Calculated properties

PBEsol gives BaCu₂Se₂ (space group I4/mmm) (-1% (001) biaxial strain) (remark: doubtful: the gap is so narrow that the bands may be inverted) an orientationally averaged effective hole mass (harmonic average) of 0.195 m0.
PBEsol gives InGaAlAs3 (space group Imm2) an orientationally averaged effective hole mass (harmonic average) of 0.086 m0, a polycrystalline shear modulus in the Voigt-Reuss-Hill approximation of 35.12 GPa, an aggregate Young's modulus Y (VRH) of 89.33 GPa, a VRH Poisson's ratio of 0.272 and a H_V (empirical estimate) of 5.304 GPa.
Experiment gives GeS2 (amorphous) a shear modulus of 6.06 GPa (glass, listed for glass transition range) and a Young's modulus of 20 GPa. PBEsol predicts that GeS₂-II has an orientationally averaged effective hole mass (harmonic average) of 0.566 m0, a polycrystalline shear modulus in the Voigt-Reuss-Hill approximation of 14.21 GPa, an aggregate Young's modulus Y (VRH) of 34.96 GPa, a C11 of 41.49 GPa and a C12 of -1.39 GPa.
r2SCAN+rVV10 predicts that SrWS4 (space group I41/a) has an orientationally averaged effective hole mass (harmonic average) of 1.259 m0.
PBE predicts that ordered Ga₀.₅Al₀.₅N (space group R3m) (under biaxial strain of +1.6% in the (0001) plane, other dimensions fixed) has an orientationally averaged effective hole mass (harmonic average) of 0.473 m0.
In the lab, SiC (6H, P63mc) shows a hole mass of 1 m_e (p-type, Hall measurements). r2SCAN predicts that 6H-SiC (space group P63mc) (+3% uniaxial strain along [0001]) has an orientationally averaged effective hole mass (harmonic average) of 0.664 m0, a total energy per atom referenced to zero strain of 15.48 meV atom⁻¹ and a uniaxial stress (tension positive) of 16.03 GPa.
GLLB-SC gives B2NP (space group P-4m2) an orientationally averaged effective hole mass (harmonic average) of 0.293 m0.
Experiment gives ZnSe (F-43m) a hole mass of 0.6 m_e (zincblende, 300 K). PBE gives zinc-blende ZnSe (space group F-43m) an orientationally averaged effective hole mass (harmonic average) of 0.221 m0.